Simulation summary

## amorphous Al2O3 with 7.2 OH per nm², MoCl5 adsorbed on a full inhibitor layer of benzotriazole (bound by benzotriazole + OH* → C6H4N3* + H2O; 3.6 per nm²), less one molecule per cell,, 1.11 nm² cell
rev-vdW-DF2//r2SCAN+rVV10 results
remark: not checked against measurements; one patch of a glass that a learned potential made; the slab has a lower form
molecular adsorption energy, E(surface + molecule) − E(surface) − E(molecule): -1.35 eV

## the transition state of the gas-phase abstraction Cu(iPr-amd) + OH → Cu(CH3CH(CH2)NC(CH3)NCH(CH3)CH3) + H2O, doublet path; iPr-amd: N,N'-diisopropylacetamidinate
ωB97X-D3(BJ) results
length of the C-H bond being cleaved: 1.48 Å
Mayer bond order of the scissile carbon–hydrogen bond: 0.50
forming O–H bond length: 1.20 Å
MBO(O···H) for the bond being formed: 0.51

## CF2/α-cristobalite SiO2(101), surface groups: 2.4 OSiMe3 nm⁻² + 2.4 OH nm⁻², coverage 0.61 per nm², reacted: CHF2 (with H from the surface, on C)
RPBE-D3//r2SCAN+rVV10 results
remark: not checked against measurements; one of several forms of this termination; other products may be lower
adsorption energy with surface reaction, referenced to the gas-phase molecule (exothermic negative): -2.48 eV

## the reaction Ni(CH2CHCH2)(Cp)* → Ni(CH2CHCH)(Cp)* + H* on Al/Ni-terminated NiAl(110) precovered with 2.1 CH2CHCH2 per nm², 0.94 nm² cell
harmonic transition-state theory on RPBE//rev-vdW-DF2 results
remark: may be too fast, as any rise to the separated fragments isn't counted
log10 of the reactive sticking coefficient at 300 °C, neglecting site blocking by the layer: -20.8

## In-Ga-Zn oxide (amorphous, 3:2:1 metal atomic ratio), O atom (bonded to 3 In and 1 Ga at 1.91 to 2.35 Å), pristine, quenched model 2
HSE06 on r2SCAN geometries results
remark: such values missed their lab check; a learned potential made the glass
¹⁷O C_Q: 1.78 MHz

## elementary step CH3CCHCCH3* → CH3CCHCCH2* + H* at the Al/Sc-terminated (111) surface of Al3Sc
rev-vdW-DF2 results
remark: not checked against measurements
reaction energy at infinite separation of the adsorbed species: 0.43 eV

## In-Ga-Zn oxide (amorphous, 2:1:1 metal atomic ratio), O atom (bonded to 2 In, 1 Ga and 1 Zn; 2.80 Å from the defect) at an O vacancy holding one H (charge +1; as H on metal; the missing O was bonded to 2 In, 1 Ga and 1 Zn; nearest metals In at 2.1 Å, Zn at 2.2 Å, In at 2.2 Å, Ga at 2.5 Å and Zn at 3.0 Å)
r2SCAN meta-GGA results
remark: not checked against measurements; a learned potential made the glass; without the cell's charged background, about 0.2 eV higher per unit of positive charge; with the core hole its sign may differ
initial-state O 1s core-level binding energy shift relative to the O average in the defect-free film: -0.11 eV
O 1s binding energy shift in the initial-state approximation, relative to the same atom without the defect: 0.06 eV

## Ru (P6_3/mmc), [1-100]-oriented open step edge on the (0001) face, non-reconstructed (11-28) vicinal with single-height steps separating terraces of width 5.4 Å, per-step average over the alternating pair
LDA on rescaled PBEsol geometries results
remark: the same calculation in r2SCAN+rVV10 missed its lab check
E_step per period along the step: 1291 meV
step energy per unit length: 278.5 meV/Å

## splitting of adsorbed cyclo[CH(SiCl2)CHCHCHCH] into adsorbed Cp and adsorbed SiCl2 on the Si-terminated (111) facet of NiSi2
rev-vdW-DF2 results
remark: not checked against measurements
reaction energy at infinite separation of the adsorbed species: 0.69 eV

## rock-salt MgO, copper substitutional on magnesium, defect charge -1, carrier-phonon scattering not included
PBEsol (partly with r2SCAN force constants) + T-matrix and Boltzmann transport results
remark: the same calculation in r2SCAN missed its lab check on dopants that give free carriers; the defect's scattering is probably a little low
critical defect concentration for a 10% drop in κL at room temperature: 3.7e+19 cm⁻³
critical defect concentration for a 50% drop in κL at room temperature: 5.7e+20 cm⁻³

## amorphous InGaZnO4 (cooled at 3 K/ps), Ga atom (neighbours O at 1.79, 1.81, 1.84 and 1.90 Å; nearest metal Ga at 2.94 Å), defect-free, quenched sample 3
HSE06 ΔSCF on r2SCAN geometries results
remark: not checked against measurements; a learned potential made the glass
Ga 2p core-level binding energy shift relative to the Ga average in the defect-free film: -0.26 eV

## reaction SiOCH(CH2N(CH3)2)(CH3)* → dmap* + Si* on Ni/Si-terminated NiSi(111) precovered with 7.8 O per nm², 1.16 nm² cell, dmap: 1-dimethylamino-2-propoxide
optB88-vdW//rev-vdW-DF2 results
remark: not checked against measurements; the surface itself rearranges; the layer rearranges into a lower form than its reference; the layer has a lower arrangement that the search missed; the search may have missed a lower arrangement of the layer
reaction energy at infinite separation of the adsorbed species: -0.32 eV

## H/Si(001)-(2×1), band of the Ge-H stretch of GeH2 bonded to two Si (the higher in wavenumber of 2 such; one mode per cell) at the reacting site before the step H* + H* → H2(g) (with both atoms from the first of two neighbouring top atoms that aren't dimerised (SiH-H and GeH-H); each site atom also has an outer H), in-plane cell area of 2.4 nm²
DFT (PBEsol) results
d_avg of the bonds involved in the stretching mode: 1.540 Å

## a stack of α-In2Se3 (fourfold side down), α-In2Se3 (fourfold side up) and α-In2Se3 (fourfold side down) (bottom to top) in AbBcA BaCcB CaAbC stacking, sites lettered from the bottom, anions in capitals
rev-vdW-DF2 results
remark: not checked against measurements
distance between neighboring atomic planes at the interface of layers 1 and 2 from the bottom: 2.923 Å
distance between neighboring atomic planes at the interface of layers 2 and 3 from the bottom: 3.027 Å

## dissociation of adsorbed Al(CH3)2Cl into Al(CH3)2* and Cl* on Al-terminated RuAl(100)
optB88-vdW//rev-vdW-DF2 results
remark: the same calculation in rev-vdW-DF2 missed its lab check; the top lies below the separated reactants or products
reaction barrier measured from the adsorbed reactant: 0.51 eV
ETS − E(gas-phase reactant): -1.28 eV

## product complex of the gas-phase ligand exchange Al(N(CH3)2)3 + BH3 → AlH(N(CH3)2)2 + BH2N(CH3)2, calculated as a singlet
ωB97X-D3(BJ) results
d(B–N) for the bond formed by the reaction: 1.61 Å
B–N Mayer BO (bond made in the reaction): 0.72

## AlHI2 on Al-terminated Al3Ta(110)
RPBE//rev-vdW-DF2 results
remark: the same calculation in rev-vdW-DF2 missed its lab check
adsorbate binding energy (negative = attractive): -1.71 eV
formation energy referenced to solid Al and gas-phase HI and H2: -3.16 eV

## barium-doped Hf0.5Zr0.5O2, monoclinic P21/c polymorph, 3.12% cation-site substitution, 1.56% of O sites vacant as compensation, epitaxially strained to the (001) plane of the polar phase at -2% biaxial strain, in its own lowest-energy orientation, single Zr16Hf15BaO63 SQS
r2SCAN meta-GGA results
remark: not checked against measurements
average clamped static dielectric constant: 18.3
static εzz at fixed strain, z along the film normal, the long axis along z and the twofold axis normal to z: 16.1
⟨ε∞⟩: 4.73
ε_min^S (static, smallest principal value): 15.5
intermediate principal component of the static permittivity tensor (clamped): 19.6
largest principal static relative permittivity ε^S: 19.9

## free-standing (100) slab of monoclinic (P21/c) HfO2 with 2 cation layers, without adsorbed species
r2SCAN+rVV10 results
remark: the same calculation in HSE06 missed its lab check; the k-mesh can miss a band edge
IP (bulk VBM, average of both sides): 7.69 eV

## gas-phase dissociative ionization e⁻ + Si(NEt2)(OMe)2 → Si(OMe)2⁺ + NEt2 + 2 e⁻
B2GP-PLYP-D3(BJ)//ωB97X-D3(BJ) results
remark: not checked against measurements
reaction threshold energy from thermochemistry at 0 K: 10.36 eV

## a-InGaO (In:Ga = 1:1), In atom (bonded to 5 O and 1 H; to 5 O without the defect; 1.80 Å from the defect) at interstitial H (charge -1; as H on metal; nearest metals Ga at 1.6 Å, In at 1.8 Å, Ga at 3.3 Å, In at 3.3 Å and In at 3.5 Å)
r2SCAN meta-GGA results
remark: such values missed their lab check, which had only other elements; a learned potential made the glass; usually not the lowest form at this charge; includes a lasting rearrangement of the glass
¹¹⁵In nuclear quadrupole coupling constant (C_Q): 171 MHz
EFG asymmetry parameter η: 0.65

## an isolated pair of neutral Cu and Ge atoms, lowest electronic state found, classical scattering by the repulsive part of the potential, by centre-of-mass energy
scalar-relativistic ωB97M-V results
remark: not checked against measurements
transport cross section at 100 eV: 3.57 Å²
transport cross section at 300 eV: 2.30 Å²
transport cross section at 1000 eV: 1.25 Å²
transport cross section at 3000 eV: 0.631 Å²

## Ge–Si oxidation reaction between HO2⁻ and the GeH(GeH3)(SiH3)–SiH3 molecular cluster model of SiGe in aqueous solution, reactants plus 3 explicit H2O, etchant conc. 1 M, multistep oxidative route
r2SCAN-D4/SMD//B3LYP-D4 results
remark: this method missed its lab check; ωB97M-V's barriers for Ge and SiGe are far above those from measured etch rates
effective activation Gibbs energy at 25 °C (maximum rise above the lowest preceding minimum, reactants included): 34.1 kJ/mol
log10(k_Eyring/s⁻¹) per bond at 25 °C with 1 mol/L etchant: 6.8

## erbium-doped AlN, rocksalt phase, doping level 50% of cation sites, stress-free, Al24Er24N48 SQS supercell, one configuration
r2SCAN+rVV10 results
cell volume normalized per cation site: 23.55 Å³

## gaseous WF2Cl3, name: trichlorodifluorotungsten
ωB97X-D3(BJ) results
minimum Hirshfeld spin population on any Cl atom: 0.08
highest Hirshfeld spin population among the chlorine atoms: 0.09

## vapor-phase conversion of WOCl4 and SiH2Cl2 into WH(O)Cl3 and SiHCl3 by exchange of ligands
transition-state theory with Eckart tunneling on PW6B95-D3(BJ)//ωB97X-D3(BJ) results
remark: not checked against measurements
common logarithm of the high-pressure limiting rate coefficient in cm³ molecule⁻¹ s⁻¹ at 100 °C: -24.6
common logarithm of the high-pressure limiting rate coefficient in cm³ molecule⁻¹ s⁻¹ at 200 °C: -22.6
common logarithm of the high-pressure limiting rate coefficient in cm³ molecule⁻¹ s⁻¹ at 300 °C: -21.3
common logarithm of the high-pressure limiting rate coefficient in cm³ molecule⁻¹ s⁻¹ at 400 °C: -20.4

## Mn at the coincidence interface of Cu(111) with β-Si3N4(0001), one solute atom per 0.50 nm², matched at 9:1 surface cells, rotated by 0°, Si3N4 strained by -0.3% and -0.3%
r2SCAN meta-GGA results
remark: this method missed its lab check; an idealized interface, with no sites tried inside the Si3N4; the conductor would break within itself first; the fracture surfaces are metastable; includes a transfer of charge that parted faces wouldn't have
ΔW_sep per solute atom (Rice-Wang), solute on the Si3N4 fracture surface, negative for embrittlement: -0.75 eV
solute-induced change in the work of separation per unit area, with the solute left on the Si3N4 fracture surface: -0.24 J/m2

## gaseous MoOBr3, name: tribromooxomolybdenum
CCSD(T)//ωB97X-D3(BJ) results
remark: not checked against measurements
IP_vert: 8.47 eV
AIE: 8.31 eV
vertical electron affinity (VEA): 2.67 eV
adiabatic electron affinity (AEA): 3.19 eV
vertical detachment energy (VDE) of the anion: 3.45 eV

## AbC/AcB structure of antiparallel (AP) bilayer PtSe2, out-of-plane pressure of 1 GPa, stacking labeled bottom to top, anions in uppercase
optB86b-vdW results
remark: not checked against measurements
VBM relative to the vacuum level above: -5.115 eV
E_CBM − E_vac (top side): -4.667 eV

## rutile SnO2, phosphorus substitutional on oxygen
HSE06 hybrid DFT results
remark: this charge state isn't settled
dNN(P–O) at q = +5: 1.60 Å
phosphorus displacement from the lattice site in the +5 charge state: 1.66 Å
dNN(P–O) at q = +3: 1.64 Å
phosphorus displacement from the lattice site in the +3 charge state: 1.37 Å
dNN(P–O) at q = +1: 1.70 Å
phosphorus displacement from the lattice site in the +1 charge state: 0.92 Å

## gaseous La(iPr-fmd)2, name: bis(N,N'-diisopropylformamidinato)lanthanum
ωB97M-V//ωB97X-D3(BJ) results
remark: not checked against measurements
IP_vert: 4.10 eV
AIE: 3.91 eV
adiabatic electron affinity (AEA): 0.18 eV
vertical detachment energy (VDE) of the anion: 0.27 eV

## gaseous CF3OH, name: trifluoromethanol
B2GP-PLYP-D3(BJ)//ωB97X-D3(BJ) results
IP_vert: 13.87 eV
AIE: 12.89 eV